Simulation summary

TiNb4V in P-1 by r2SCAN meta-GGA → elastic constant (C44) 29.3 GPa, elastic constant (C55) 32.0 GPa, elastic constant (C66) 22.4 GPa, elastic constant (C14) -5.4 GPa, elastic constant (C15) 4.2 GPa, elastic constant (C16) -8.8 GPa
C26H22N4O2 in P-1 by r2SCAN+rVV10 → elastic constant (C45) -3.9 GPa, elastic constant (C46) 2.1 GPa, elastic constant (C56) -5.7 GPa